formula  case  theory  remark  formation energy from the H-passivated site (charge +1) [eV]  formation energy from the H-passivated site (charge 0) [eV]  formation energy from the H-passivated site (charge -1) [eV]
C_2O≡Si• near the interface of SiO2 on 3C-SiC(001)  0.8 Å into the 3C-SiC from interface 2, Fermi level at the VBM of 3C-SiC, against H2 molecules  r²SCAN  one site in one model; not checked against measurements  -0.37  1.06  3.63